Computed values

DFT-HSE06 run on ordered Hg0.6Zn0.4Te(100) in Imm2, 6.7 Å thick layer finished: theoretical band gap = 1.79 eV
PET-OMat-S (machine-learned potential) run on KMgTlSiTe4 in I222, substitutional Se on the Te site (Se_Te), 1-in-16 replacement finished: substitution energy = -0.54 eV
DFT-HSE06 run on MgCd5Te6 in P-4m2, substitutional Cl on the Te site (Cl_Te) (site 1 of 3), 1-in-12 replacement (remark: doubtful) finished: total magnetic moment per cell = 0.000 Bohr magnetons, largest on-site spin moment = 0.000 Bohr magnetons
DFT-r2SCAN run on La2Ag3CuSn4 in P-4m2, neutral Cu-on-Ag antisite (5-fold site), 30-atom cell finished: average outward relaxation of the first-neighbor shell around the defect = -0.111 angstrom, maximum change in position of a host atom = 0.207 angstrom
DFT-PBEsol run on La6CO5 in C2/m (remark: without LO-TO splitting) finished: ω_max(Γ) = 390 cm^-1
PET-OMat-S (machine-learned potential) run on AuCuSn3 in P-1 finished: K_0 = 61 GPa
DFT-r2SCAN run on FeIr6Ga5 in C2/m, substitutional Ni on the Ir site (Ni_Ir) (next to 1 Fe and 7 Ga), 1-in-12 replacement finished: electronic DOS in a window of about ±0.4 eV centered on the Fermi energy = 0.362 states/eV per atom, spin polarisation near the Fermi level = -12.41 %, total magnetic moment per cell = 7.63 Bohr magnetons, largest on-site spin moment = 3.389 Bohr magnetons
DFT-PBEsol run on GeSi5 in P2/c, neutral Ge-on-Si antisite (site 1 of 3), 48-atom cell, Ge-rich finished: ΔE_f = 0.03 eV
DFT-HSE06 run on HgPb2Br4(110) in C2/m, 4.2 Å thick layer finished: CBM depth below vacuum = 3.68 eV
SOGGA11 run on MnFePd2PtNi3 in Pmmm finished: magnetic moment per atom = 1.15 Bohr magnetons per atom
DFT-r2SCAN run on InP(001) in P4_2/mnm, 6.2 Å thick layer finished: CBM depth below vacuum = 4.53 eV [measured: InP (zinc blende, F-43m): electron affinity = 4.38 eV (300 K)]
DFT-HSE06 run on Ta2WPt in Ama2 finished: theoretical band gap = 0.00 eV
DFT-HSE06 run on MgPtAl in Pnma finished: electronic DOS in a window of about ±0.4 eV centered on the Fermi energy = 0.291 states/eV per atom
BEEF-vdW run on Fe3PtPd2 in Pmmm, (110) surface, 4.3 Å film finished: magnetic moment per atom = 1.71 Bohr magnetons per atom
DFT (LDA) run on CuGePSe in R3m finished: theoretical band gap = 0.00 eV
DFT-r2SCAN run on MgYPd in Pnma finished: V/N = 21.6 Å3/atom